At the ωB97M-V//ωB97X-D3(BJ) level, gaseous Si(NC4H8) (name: (pyrrolidino)silicon) (remark: not checked against measurements) shows a vertical ionisation energy (VIE) of 6.20 eV and a first adiabatic ionization energy of 6.09 eV.

According to CCSD(T)//ωB97X-D3(BJ), gaseous ReS (name: rhenium monosulfide) (remark: not checked against measurements; a ground state's spin is unsure) has a vertical ionisation energy (VIE) of 7.98 eV and a first adiabatic ionization energy of 7.94 eV.

At the r²SCAN-D4//ωB97X-D3(BJ) level, gaseous AsEt2 (name: diethylarsenic) (remark: not checked against measurements) shows a vertical ionisation energy (VIE) of 7.88 eV, an electron affinity at the fixed neutral geometry of 0.57 eV, an EA_ad of 0.74 eV and an anion vertical electron detachment energy (VEDE) of 0.76 eV.

At the r²SCAN-D4//ωB97X-D3(BJ) level, gaseous ZrI2 (name: zirconium diiodide) shows a vertical ionisation energy (VIE) of 7.34 eV.

At the ωB97M-V//ωB97X-D3(BJ) level, gaseous GaOBr (name: bromooxogallium) (remark: not checked against measurements) shows a vertical ionisation energy (VIE) of 10.05 eV, a first adiabatic ionization energy of 9.80 eV, an electron affinity at the fixed neutral geometry of 0.83 eV, an EA_ad of 1.88 eV and an anion vertical electron detachment energy (VEDE) of 3.04 eV.

At the PBE0-D3(BJ)//ωB97X-D3(BJ) level, gaseous MoF4Cl (name: chlorotetrafluoromolybdenum) (remark: not checked against measurements) shows a vertical ionisation energy (VIE) of 10.09 eV, a first adiabatic ionization energy of 9.76 eV, an electron affinity at the fixed neutral geometry of 2.60 eV, an EA_ad of 3.50 eV and an anion vertical electron detachment energy (VEDE) of 4.04 eV.

At the ωB97M-V//ωB97X-D3(BJ) level, gaseous SiH3(OCH2CF3) (name: (2,2,2-trifluoroethoxy)silane) (remark: not checked against measurements) shows a vertical ionisation energy (VIE) of 11.13 eV and an adiabatic ionization energy (cation is a weakly bound complex of fragments) of 10.35 eV.

At the ωB97M-V//ωB97X-D3(BJ) level, gaseous Ti(NMe2)3 (name: tris(dimethylamido)titanium) (remark: not checked against measurements) shows a vertical ionisation energy (VIE) of 6.00 eV and a first adiabatic ionization energy of 5.76 eV.

According to PBE0-D3(BJ)//ωB97X-D3(BJ), gaseous B(OEt)3 (name: triethoxyborane (TEB)) (remark: not checked against measurements) has a vertical ionisation energy (VIE) of 9.76 eV and a first adiabatic ionization energy of 9.43 eV.

According to r²SCAN-D4//ωB97X-D3(BJ), gaseous TeO2Br2 (name: dibromodioxotellurium) (remark: not checked against measurements) has a vertical ionisation energy (VIE) of 10.92 eV, a first adiabatic ionization energy of 10.58 eV, an electron affinity at the fixed neutral geometry of 2.54 eV, an EA_ad of 3.88 eV and an anion vertical electron detachment energy (VEDE) of 4.43 eV.

According to r²SCAN-D4//ωB97X-D3(BJ), gaseous Cu(allyl) (name: (allyl)copper) (remark: not checked against measurements) has a vertical ionisation energy (VIE) of 7.71 eV, a first adiabatic ionization energy of 7.30 eV, an electron affinity at the fixed neutral geometry of 0.73 eV, an adiabatic electron affinity (rearranged anion) of 0.79 eV and a VDE of the rearranged anion of 0.84 eV.

According to r²SCAN-D4//ωB97X-D3(BJ), gaseous AlH3(PH3) (name: trihydrido(phosphine)aluminium) (remark: not checked against measurements) has a vertical ionisation energy (VIE) of 9.90 eV, a first adiabatic ionization energy of 8.85 eV, an adiabatic electron affinity EA_ad (anion fragments into a weakly bound complex) of 0.33 eV and a vertical photodetachment energy of the anion (loosely associated fragments) of 2.77 eV.